DFT results

* the gas-phase reaction NiI2 + NH3 → NiI(NH2) + HI: r²SCAN-D4//PBE0-D3(BJ) (remark: not checked against measurements; the saddle lies below the separated products; the barrier from the reactants' complex may be much higher) apparent enthalpy barrier of the single step at 298 K, relative to infinitely separated reactants 84.4 kJ/mol
* Al_In + H near the interface of amorphous HfO$_{2}$ on amorphous In$_{2}$O$_{3}$, in the amorphous In$_{2}$O$_{3}$, 3.0 Å away from interface 1: r²SCAN (remark: one site in one model; not checked against measurements) DFT reaction energy of passivation against H$_{2}$ molecules, E$_{F}$ at mid-gap in amorphous In$_{2}$O$_{3}$ (negative values exothermic) -2.01 eV